Simulation summary

| compound | space group | system | functional | remark | result |
|---|---|---|---|---|---|
| pre-reaction adduct of CoCl₂ and (CH₃)₂NNH₂ on the gas-phase protolysis path yielding Co(CH₃N(CH₃)NH)Cl + HCl | - | multiplicity = 4 | ωB97X-D3(BJ) | - | S − S(separated reactants) at 298 K and 1 bar -149.0 J/(mol K); Hirshfeld partial charge summed over the first reactant's atoms -0.26 e; α minus β electron population on the first reactant's atoms 2.91 |
| bare (111)-oriented platinum surface | - | ordered monolayer of the carboxylic acid C12H25NO2 (R-COOH → RCOO* + ½ H2, R = 11-aminoundecyl), 5 × 10¹⁴ molecules/cm², 1 per cell | BEEF-vdW on rev-vdW-DF2 geometries | this kind of calculation missed its lab check; such changes were mostly too negative | change in work function after coating (Δφ) -2.10 eV |
| hafnon (hafnium(IV) silicate) | - | defect pair of a silicon antisite on the hafnium site and a silicon antisite on the hafnium site, charge +2, spin 1, about C1 symmetry, nucleus: O with 1 Si at 1.59 Å and 1 Hf at 2.08 Å, 3.07 Å from the atom with the most spin | r²SCAN on HSE06 geometries | in a test radical the isotropic part was over 25% off the all-electron value | ¹⁷O A_iso -14.5 MHz; ¹⁷O dipolar hyperfine coupling T (A∥ = a_iso + 2T) -2.50 MHz |
| 4H-carborundum | - | defect pair of a magnesium substitutional on silicon and a phosphorus substitutional on carbon, 4H polytype, charge -1, C3v symmetry, atom: the defect's Mg, with 4 C and 1 P as neighbours | r2SCAN meta-GGA | - | on-site IFC along the stiffest principal axis (rest of the lattice fixed) 17.6 eV/Å²; on-site force constant along the intermediate principal axis (all other atoms fixed) 17.5 eV/Å²; smallest eigenvalue of the on-site force-constant matrix with all other atoms held fixed 13.5 eV/Å² |
| H-doped α-Ga₂O₃ (space group R-3c), 1.04% H on the O sublattice, 6.5×10²⁰ cm⁻³ | - | neutral dopants in a periodic supercell, undoped r2SCAN lattice parameters | r2SCAN meta-GGA | not checked against measurements | SOC-induced change in E_F − E_CBM (undoped host, rigid-band approximation, same electron concentration) 0.000 eV |
| OH-terminated amorphous InGaZnO₄ (6.9 OH nm⁻²) | - | F atom (in a molecule with no bond to the surface; bonded to Xe; accepting an H bond from O; one of 2 alike) of intact adsorbed XeF2, adsorbed at a surface density of 0.86 × 10¹⁴ per cm² | r²SCAN ΔSCF on r²SCAN+rVV10 geometries | its lab check passed, but had no case like this; one small patch, and a learned potential made the glass; the surface is metastable, as it has a lower form; at best metastable, as a reacted form is lower; less sure, as electrons probably drifted into a level that the hole pulls down; a charge-transfer final state, so the main line may lie higher | F 1s binding energy (referenced to the vacuum level of the adsorbate-free surface, calibrated to one measured line) 690.03 eV |
| regular Si-Si bond with added Cl near the SiO₂/Si(001) interface (model 2) | - | 1.9 Å deep in Si, measured from interface 1 | HSE06 hybrid DFT | one site in one model; the defect moves or rebonds away from this site; its rebonding leaves an atom further out short of a bond; not checked against measurements | chlorine binding energy (positive when bound, relative to the free atom) for a charge-conserving reaction at q = 0 1.53 eV; energy gained on binding a free chlorine atom when the Fermi level lies at silicon mid-gap 1.53 eV |
| bare monoclinic ZrO2(-111) | - | ordered monolayer of the carboxylic acid C7H5F9O2 (R-COOH → RCOO* + H*, R = 1H,1H,2H,2H-perfluorohexyl, H* on a surface anion), 3.38 molecules per nm², 3 per cell | BEEF-vdW on rev-vdW-DF2 geometries | not checked against measurements | grafting energy per molecule from the vapour onto the ungrafted surface (favourable when negative) -2.24 eV |
| polar o-phase (Pca21) HfO₂ (100) film with 6 layers of metal ions and vacuum on both sides | - | clean 1×2 slab, polar direction c, 1 V_O and 1 substitutional Ca on Hf sites per 51 Å² cell, dopants in cation layer 2 (surface = 1) | LDA on r²SCAN+rVV10 geometries | the same calculation in r2SCAN+rVV10 missed its lab check; includes a move of the O vacancy to the surface; the doped film is only metastable with the dopants in the middle; includes a rearrangement of a face with the dopants in the middle | energy change on moving Ca from the film's middle to the site, negative if favorable -0.838 eV per Ca |
| regular C-C bond with added H and OH near the interface of SiO2 on the polar faces of 4H-SiC (model 4) | - | 1.1 Å deep in 4H-SiC, interface 1, Si-face (0001) 4H-SiC/SiO₂ | HISS | one site in one model; a lower structure may be missing; the defect moves or rebonds away from this site; a nearby site is lower; a lower state of another sort isn't counted; not checked against measurements | binding energy (positive if bound) relative to a free H atom and a free OH radical (Fermi level at mid-gap of 4H-SiC) 3.21 eV |
| Hf₀.₂₅Zr₀.₇₅O₂:Gd (Pca2₁, 6.25% cation-site substitution, 1.56% of O sites vacant for charge balance) | - | zero stress, one Zr₂₃Hf₇Gd₂O₆₃ SQS supercell, coherent switching path through the t-phase | HSE06 on r²SCAN+rVV10 geometries | 4f levels left out | calculated band-gap energy (at the transition state) 5.18 eV |
| aqueous Sc-O scission with the HF/H₃O⁺ pair as the etchant (Sc(OH)F(H₂O)-OSc(OH)₂(H₂O) cluster for Sc₂O₃) | - | 3 more waters included explicitly, 1 mol dm⁻³ etchant with its components already associated, metal first takes up the new ligand | ωB97M-V/C-PCM//B3LYP-D4 | this method missed its lab check; the change with temperature is unreliable; another path, with a much lower barrier, may be taken instead; the metal has fewer neighbors than in many solids, so may react far more easily than its film; the metal may hold too few waters; ωB97M-V's barriers on metals are below measured ones; forms with a further bridge, which can be much lower, were left out | log10(k_Eyring/s⁻¹) per bond at 80 °C with 1 mol/L pre-associated etchant 7.3 |
| wurtzite aluminium nitride | P6₃mc | defect pair of a beryllium substitutional on aluminum and a magnesium substitutional on aluminum, charge -1, spin 1/2, about Cs symmetry, nucleus: N with 3 Al at 1.84 to 1.87 Å and 1 Mg at 2.01 Å, 3.38 Å from the atom with the most spin, mean of 2 alike | HSE06 hybrid DFT | - | ¹⁴N isotropic hyperfine coupling constant 1.53 MHz; ¹⁴N anisotropic hyperfine constant b (A∥ = a + 2b) 1.51 MHz; Voronoi atomic spin population ρ 0.026 electrons; integrated s spin density inside the atomic PAW sphere 0.001 electrons; p contribution to the site's PAW-sphere spin magnetisation 0.019 electrons |
| amorphous phase of In-Ga-Zn-O with 1:3:6 cation stoichiometry | - | O atom (bonded to 2 Ga and 1 Zn; 3.44 Å from the defect) at interstitial H (charge -1; as H on metal; nearest metals Zn at 1.7 Å, Zn at 1.7 Å, Ga at 2.9 Å, Zn at 3.1 Å and Ga at 3.4 Å) | HSE06 on r²SCAN geometries | such values missed their lab check; a learned potential made the glass; usually not the lowest form at this charge | nuclear quadrupole coupling constant C_Q of ¹⁷O 5.64 MHz |
| β-gallium sesquioxide | C2/m | vanadium substitutional on gallium, 6-coordinate Ga site, mean Ga–O bond length 2.00 Å, spin-only moments 0 μB (charge +2) and 1 μB (charge +1), charge +2 in a higher-lying local minimum | HISS | - | ΔQ (+2/+1) 3.23 amu^½ Å; largest atomic displacement between the +2 and +1 charge states 0.18 Å |
| Ti(N(CH3)2)4 adsorbed on Si-terminated C54-TiSi2(111) precovered with 13.2 H per nm² | - | surface cell area 1.82 nm² | optB88-vdW//rev-vdW-DF2 | the same calculation in rev-vdW-DF2 missed its lab check on clean surfaces; the surface itself rearranges; the layer rearranges into a lower form than its reference; the layer has a lower arrangement that the search missed; the search may have missed a lower arrangement of the layer; may include a further rebuilding of the surface | adsorption energy ΔE_ads (exothermic negative) -1.84 eV |
| bare TiC(100) surface | - | ordered monolayer of the thiol C12H26S (R-SH → RS* + ½ H2, R = dodecyl), 5.36 × 10¹⁴ molecules/cm², 1 per cell | r²SCAN+rVV10 on rev-vdW-DF2 geometries | this kind of calculation missed its lab check; such changes were mostly too negative | change in work function after coating (Δφ) -2.22 eV |
| amorphous phase of In-Ga-Zn-O with 1:2:1 cation stoichiometry | - | metal atom (of those within 4 Å) whose 1s level changes most at an O vacancy (charge +2) | r²SCAN ΔSCF | not checked against measurements; a learned potential made the glass; without the cell's charged background, about 0.2 eV higher per unit of positive charge; some sites aren't minima in HSE06; some sites include a lasting rearrangement of the glass | lowest In 3d binding energy shift among 6 In sites with respect to the In average in the defect-free film -0.14 eV; maximum ΔE_B(In 3d) over 6 In-occupied sites, referenced to the mean for In in the defect-free film 1.07 eV |
| single Ga adatom on monolayer WSe₂ | - | - | r²SCAN+rVV10 | this method missed its lab check on barriers | surface migration energy by the hopping mechanism, easiest direction 0.134 eV |
| trinickel silicide | Pm-3m | one Ar atom captured by the Si monovacancy, argon with 12 Ni in its first coordination shell | r²SCAN+rVV10 on rescaled r²SCAN geometries | not checked against measurements; the lowest interstitial has a host atom off its site, which may take a high barrier to reach; in the undisturbed crystal it would dissolve less, bind to vacancies more strongly and perhaps move faster; the small cell strains the interstitial, raising its energy | E_b of interstitial Ar to the vacancy (no ZPE, E_b > 0 for attraction) 6.80 eV; Ar–vacancy binding energy (relative to interstitial Ar, positive for attraction, with r2SCAN ZPE correction) 6.81 eV |
| a-SiO₂ (4.1 OH/nm²) | - | band of the scissor of CH2 bonded to two C (mixed with the antisymmetric deformation of CH3 bonded to C; one mode per cell) at the reacting site before the step O-H* + O-Si(nPr)Cl2* → (O)2Si(nPr)Cl* + HCl (earlier: Si(nPr)Cl3 binds at O-H and loses Cl as HCl), cell area 1.5 nm² | r²SCAN+rVV10 | such values missed their lab check in r2SCAN+rVV10; one small patch, and a learned potential made the glass | harmonic wavenumber 1475 cm⁻¹ |
| atomic C on the Al-terminated γ-TiAl(110) surface | - | indices of the four-atom cell, 1.5 C atoms/nm², most stable site | r²SCAN+rVV10 on rescaled rev-vdW-DF2 geometries | the same calculation in rev-vdW-DF2 missed its lab check on pure metals; the slab may have a lower magnetic state | ΔE_ads(C) vs. CH₄(g) − 2 H₂(g) (< 0 exothermic) 1.34 eV |
| AuAl2 | Fm-3m | Ti migration by the vacancy mechanism, on Al's site, paired with a vacancy of Al, rich limits set by the pure elements or spontaneous vacancies, ignoring other compounds | PBEsol on r²SCAN geometries | the same calculation in r2SCAN missed its lab check; diffusion in real samples may be far faster | E_a for diffusion, equilibrium c_v, Au-rich 2.25 eV; E_a for diffusion, equilibrium c_v, Al-rich 2.93 eV |
| gas-phase reaction MoOCl4 + Si(OOH)(OSiH3)3 → Mo(OOSi(OSiH3)3)(OH)Cl4 | - | second reactant: a molecular model of a hydroperoxide; surface modeled: silica | r²SCAN-D4//ωB97X-D3(BJ) | not checked against measurements; the new group bends back onto the metal, which a surface may not allow | heat of reaction ΔH at 298 K 9.4 kJ/mol |
| interstitial hydrogen near the Al₂O₃/Ge(001) heterointerface | - | interface 2 (lower (001) face of Ge, against Al₂O₃), 6.8 Å into the Ge, coordinated by 2 Ge in charge state +1 and by 1 Ge in charge state -1 | TASK | one site in one model; shallow levels aren't counted | most stable defect charge state with the Fermi energy at the top of the germanium valence band 1 e; equilibrium defect charge for the Fermi level at E_C of Ge -1 e |
| O dangling bond (backed by one Si) with added H near the interface of amorphous SiO2 on monolayer MoS2 | - | 1.5 angstroms inside the SiO₂ (amorphous) from interface 1 | HSE06+D3(BJ) | one site in one model; a lower structure may be missing; this method missed its lab check | binding energy of H relative to the free atom (positive = bound), Fermi energy at the valence band edge of monolayer MoS₂ 5.48 eV; ΔE_b (positive if bound) vs. a free H atom, E_F = (E_VBM + E_CBM)/2 of monolayer MoS₂ 4.42 eV; E_b (>0 bound, free H atom reference) with E_F at the CBM of ML MoS₂ 3.36 eV |
| 2×1 reconstruction of clean Si₀.₅Ge₀.₅(001) | - | band of the scissor of AsH2 bonded to Si (one mode per cell) at the reacting site after the step AsH3(g) → AsH2* + H* (at the two atoms of one dimer (bare Si and bare Si)), cell area 2.5 nm² | r²SCAN+rVV10 | not checked against measurements; the product may have lower forms | infrared intensity I_⊥ (per cell, field perpendicular to the surface plane) 1.0 km/mol |
| reaction Ir(Me-amd)(CO)* → Ir(Me-amd)* + CO* on Si-terminated IrSi(011) (axes b < a < c) precovered with 15.3 Si per nm² | - | 1.57 nm² cell, Me-amd: N,N'-dimethylacetamidinate | optB88-vdW//rev-vdW-DF2 | this method puts whole depositions too far uphill; the surface itself rearranges; the layer rearranges into a higher form than its reference, and a lower one may exist; the layer is metastable | surface reaction energy ΔE, each adsorbate in its own cell 0.06 eV |
| O vacancy near the o-HfO₂(100)/a-Al₂O₃ interface | - | distance from interface 1 into o-HfO₂: 0.8 Å, site bonded to 1 aluminum and 2 hafnium atoms | HSE06 hybrid DFT | one site in one model; this method missed its lab check | isotropic 177Hf hyperfine parameter at the most spin-polarized atom in charge state -1 46.1 MHz |
| amorphous phase of In-Ga-Zn-O with 3:2:1 cation stoichiometry | - | O atom (bonded to 1 In and 2 Ga; to 2 In and 2 Ga without the defect; 2.87 Å from the defect) at an O vacancy with one H 6.8 Å away (charge +1; as H on metal; the missing O was bonded to 2 In, 1 Ga and 1 Zn; the metals nearest to the vacant site are Zn at 1.9 Å, In at 1.9 Å, Ga at 2.3 Å, In at 2.5 Å and In at 3.4 Å) | r2SCAN meta-GGA | such values missed their lab check; a learned potential made the glass; includes a lasting rearrangement of the glass | nuclear quadrupole coupling constant C_Q of ¹⁷O 4.58 MHz; asymmetry parameter of the nuclear quadrupole interaction 0.61 |
| a-In-Zn-O (cation ratio In:Zn = 1:1) | - | O atom (bonded to 2 In and 2 Zn; 3.27 Å from the defect) (the higher in shift of 2 such) at an O vacancy with one H 4.2 Å away (charge +1; as H on metal; the missing O was bonded to 3 In and 1 Zn; the metals nearest to the vacant site are In at 2.0 Å, In at 2.3 Å, In at 2.5 Å, Zn at 2.6 Å and Zn at 2.6 Å) | r2SCAN meta-GGA | not checked against measurements; a learned potential made the glass; without the cell's charged background, about 0.2 eV higher per unit of positive charge; with the core hole its sign may differ | initial-state contribution to the O 1s binding energy shift from the average over O atoms in the defect-free film 0.24 eV; O 1s binding energy shift in the initial-state approximation, relative to the same atom without the defect -0.29 eV |
| gaseous BEt2Cl | - | name: chlorodiethylborane | binary-encounter-Bethe (BEB) theory on G0W0 levels//ωB97X-D3(BJ) | not checked against measurements | electron-impact total ionization cross section (TICS) at 100 eV 16.8 Å²; electron-impact total ionization cross section (TICS) at 200 eV 13.1 Å²; electron-impact total ionization cross section (TICS) at 500 eV 7.55 Å²; electron-impact total ionization cross section (TICS) at 1000 eV 4.55 Å² |